DFT results

cubic Laves phase ZrZn2; SCAN; formation energy: -0.42 eV per atom [measured: formation enthalpy = -148 kJ/mol (298 K)]
chromium gallium carbide (Cr2GaC) (P6_3/mmc); HSE06+D3; shear modulus (isotropic average): 109 GPa; tensile modulus (isotropic): 252 GPa; polycrystalline Poisson's ratio ν: 0.162; elastic constant C11: 280 GPa; elastic constant C12: 81.8 GPa; elastic constant C13: 35.9 GPa
aragonite calcium carbonate (Pnma); PBE0; theoretical band gap: 7.04 eV
Zn2PN3 (Cmc2_1); vdW-DF2; cell volume per atom: 11.4 Å³/atom